DFT results

Yb2O2Se (P-3m1) by DFT (r2SCAN) => formation energy -2.85 eV/atom
BaCu2BP (I4mm), on the lattice of BaIr2BP by DFT-PBEsol => resistivity times mean free path, ρλ (along c) 34.67 10⁻¹⁶ Ω m²
PdZn3 (P6_3/mmc) by optB86b-vdW => formation energy -0.32 eV/atom
Nb2MoIn9 (Fmmm) by PET-OMat-S (machine-learned potential) => transverse speed of sound in a polycrystal 1.977 km/s, elastic Debye temperature 238.3 K